Simulation summary

formula	space group	method	result
KTl2Zn2F7	No. 139	r2SCAN	electron occupation of the 3d subshell per zinc atom 10; occupied Zn 3d band center relative to the valence band maximum -3.44 eV; electron occupation of the 2p subshell per fluorine atom 5.7; occupied F 2p band center relative to the valence band maximum -2.82 eV
Ca6Ni2Cu	No. 71	r2SCAN	electron occupation of the 3d subshell per nickel atom 9.2; occupied Ni 3d band center relative to the Fermi level -1.48 eV; electron occupation of the 3d subshell per copper atom 9.9; occupied Cu 3d band center relative to the Fermi level -2.54 eV
Nb2CoIrGe2	No. 6	r2SCAN	electron occupation of the 4s subshell per germanium atom 1.3; occupied Ge 4s band center relative to the valence band maximum -8.95 eV; electron occupation of the 4p subshell per germanium atom 3.0; occupied Ge 4p band center relative to the valence band maximum -3.01 eV
TlAlCl4	No. 62	r2SCAN+rVV10	electron occupation of the 6s subshell per thallium atom 2.0; occupied Tl 6s band center relative to the valence band maximum -2.44 eV; electron occupation of the 6p subshell per thallium atom 0.6; electron occupation of the 3p subshell per aluminum atom 1.5; electron occupation of the 3p subshell per chlorine atom 5.5; occupied Cl 3p band center relative to the valence band maximum -1.56 eV
MoPt2Ge3	No. 26	r2SCAN	electron occupation of the 4d subshell per molybdenum atom 5.5; occupied Mo 4d band center relative to the Fermi level -2.77 eV; electron occupation of the 5d subshell per platinum atom 8.9; occupied Pt 5d band center relative to the Fermi level -4.20 eV; electron occupation of the 4s subshell per germanium atom 1.4; occupied Ge 4s band center relative to the Fermi level -9.49 eV
C28H10F10	No. 2	r2SCAN+rVV10	electron occupation of the 2p subshell per carbon atom 2.6; occupied C 2p band center relative to the valence band maximum -5.24 eV; electron occupation of the 1s subshell per hydrogen atom 0.7; occupied H 1s band center relative to the valence band maximum -5.93 eV; electron occupation of the 2p subshell per fluorine atom 5.1; occupied F 2p band center relative to the valence band maximum -6.87 eV
BaNi2Al	No. 59	r2SCAN	electron occupation of the 5p subshell per barium atom 6.0; occupied Ba 5p band center relative to the Fermi level -13.75 eV; electron occupation of the 3d subshell per nickel atom 9.0; occupied Ni 3d band center relative to the Fermi level -1.61 eV; electron occupation of the 3p subshell per aluminum atom 2.7; occupied Al 3p band center relative to the Fermi level -2.53 eV
Y4PdPSe2	P2/m	r2SCAN	electron occupation of the 4p subshell per selenium atom 4.6; occupied Se 4p band center relative to the Fermi level -4.59 eV
Sc3Pt2Zn	No. 164	r2SCAN	electron occupation of the 3d subshell per scandium atom 1.9; occupied Sc 3d band center relative to the Fermi level -2.59 eV; electron occupation of the 5d subshell per platinum atom 9.0; occupied Pt 5d band center relative to the Fermi level -3.86 eV; electron occupation of the 3d subshell per zinc atom 9.9; occupied Zn 3d band center relative to the Fermi level -7.56 eV
Ba4SbOTe	No. 63	r2SCAN+rVV10	electron occupation of the 5p subshell per barium atom 5.9; occupied Ba 5p band center relative to the Fermi level -14.86 eV; electron occupation of the 5s subshell per antimony atom 1.8; occupied Sb 5s band center relative to the Fermi level -9.28 eV; electron occupation of the 5p subshell per antimony atom 4.8; occupied Sb 5p band center relative to the Fermi level -2.50 eV
Ba2TaOS3	No. 71	r2SCAN	electron occupation of the 3p subshell per sulfur atom 5.0; occupied S 3p band center relative to the Fermi level -3.73 eV
La11Rh4Ga9	Cmmm	r2SCAN	electron occupation of the 5d subshell per lanthanum atom 2.2; occupied La 5d band center relative to the Fermi level -2.07 eV; electron occupation of the 4f subshell per lanthanum atom 0.2; occupied La 4f band center relative to the Fermi level -1.43 eV; electron occupation of the 4d subshell per rhodium atom 8.3; occupied Rh 4d band center relative to the Fermi level -2.49 eV
Y4Ir3	No. 166	r2SCAN	electron occupation of the 4d subshell per yttrium atom 2.1; occupied Y 4d band center relative to the Fermi level -2.37 eV; electron occupation of the 5d subshell per iridium atom 8.1; occupied Ir 5d band center relative to the Fermi level -2.43 eV
La4In3Ga	No. 25	r2SCAN	electron occupation of the 5p subshell per indium atom 2.2; occupied In 5p band center relative to the Fermi level -1.36 eV; electron occupation of the 4s subshell per gallium atom 1.2; occupied Ga 4s band center relative to the Fermi level -5.76 eV; electron occupation of the 4p subshell per gallium atom 2.3; occupied Ga 4p band center relative to the Fermi level -1.34 eV
C16H22N10O10	No. 2	r2SCAN+rVV10	electron occupation of the 2p subshell per nitrogen atom 2.5; occupied N 2p band center relative to the valence band maximum -6.75 eV
RbBeH3	P21/c	r2SCAN	electron occupation of the 4p subshell per rubidium atom 6.0; occupied Rb 4p band center relative to the valence band maximum -9.55 eV; electron occupation of the 1s subshell per hydrogen atom 1.2; occupied H 1s band center relative to the valence band maximum -1.61 eV